hexagonal ZnO (P63mc) with Ti substituting for 6.25% of the Zn atoms (2.6×10²¹ cm⁻³), periodic array of neutral dopants, undoped r2SCAN lattice, site symmetry m, no SOC; LAK on r2SCAN geometries (remark: the same calculation in HSE06 missed its lab check; another form is close in energy, and other methods may prefer it); cc component of the optical mass tensor for undoped host bands rigidly filled to the same electron density: 0.567 m0; rigid-band optical mass m*_opt perpendicular to c of the undoped crystal at matched electron density: 0.586 m0
Zn₂SnO₄ (P₄₁₂₂) with Zr replacing 6.25% of the Zn atoms, i.e. 1.5×10²¹ Zr atoms per cm³, neutral dopant in a periodic supercell, site coordinated by 6 O, undoped r2SCAN lattice parameters, site symmetry 2, without SOC; TASK on r2SCAN geometries (remark: the same calculation in HSE06 missed its lab check; another form is close in energy, and other methods may prefer it); cc component of the optical mass tensor for undoped host bands rigidly filled to the same electron density: 0.599 m0; rigid-band optical mass m*_opt perpendicular to c of the undoped crystal at matched electron density: 0.630 m0
ZnO (P63mc) with Ce on 2.78% of the Zn sites (1.2×10²¹ cm⁻³), periodic array of neutral dopants, at the undoped r2SCAN lattice, site symmetry m, no spin-orbit coupling; HSE06 on r2SCAN geometries (remark: this method missed its lab check; another form is close in energy, and other methods may prefer it); cc component of the optical mass tensor for undoped host bands rigidly filled to the same electron density: 0.435 m0; rigid-band optical mass m*_opt perpendicular to c of the undoped crystal at matched electron density: 0.453 m0
2H polytype of MoS₂ (P63/mmc) with zirconium replacing 12.5% of the molybdenum (2.3×10²¹ dopant atoms per cm³), bulk layered material, ordered neutral dopants, lattice constants fixed at pristine r2SCAN+rVV10 values, SOC neglected; LAK on r2SCAN+rVV10 geometries (remark: the same calculation in HSE06 missed its lab check); c-axis optical effective mass of the pure host with the Fermi level rigidly shifted to give the same hole density: 1.61 m0; optical mass m*_opt normal to c (undoped host, rigid bands, same hole concentration): 0.937 m0
GaAlAs₂ in the P-4m2 structure with 12.5% Mg occupancy of the Al sublattice (1.4×10²¹ cm⁻³), periodically doped ordered alloy, neutral impurities, r2SCAN cell parameters from before doping, excluding SOC; TASK on r2SCAN geometries (remark: the same calculation in HSE06 missed its lab check); c-axis optical effective mass of the pure host with the Fermi level rigidly shifted to give the same hole density: 0.503 m0; optical mass m*_opt normal to c (undoped host, rigid bands, same hole concentration): 0.503 m0
MoSe₂ (2H polytype, P63/mmc) containing 6.7×10²⁰ Sb atoms per cm³ on 2.08% of its Se lattice sites, bulk layered material, ordered neutral dopants, lattice constants fixed at pristine r2SCAN+rVV10 values, SOC neglected; HSE06 on r2SCAN+rVV10 geometries (remark: this method missed its lab check); c-axis optical effective mass of the pure host with the Fermi level rigidly shifted to give the same hole density: 1.23 m0; optical mass m*_opt normal to c (undoped host, rigid bands, same hole concentration): 0.806 m0
Si₃Ge (space group P-4m2) in which Zn replaces 2.08% of the Si atoms (7.5×10²⁰ cm⁻³), ordered-alloy crystal, periodically repeated neutral dopant, C2v site next to 2 Si and 2 Ge, fixed undoped r2SCAN cell, no spin–orbit coupling; DFT-r2SCAN (remark: the same calculation in HSE06 missed its lab check; another form is close in energy, and other methods may prefer it); c-axis optical effective mass of the pure host with the Fermi level rigidly shifted to give the same hole density: 0.374 m0; optical mass m*_opt normal to c (undoped host, rigid bands, same hole concentration): 0.373 m0
InAlP2 (P-4m2) with Cd on 3.12% of the Al sites (3.4×10²⁰ cm⁻³), ordered alloy, periodic array of neutral dopants, at the undoped r2SCAN lattice, no spin-orbit coupling; TASK on r2SCAN geometries (remark: the same calculation in HSE06 missed its lab check); c-axis optical effective mass of the pure host with the Fermi level rigidly shifted to give the same hole density: 0.680 m0; optical mass m*_opt normal to c (undoped host, rigid bands, same hole concentration): 0.540 m0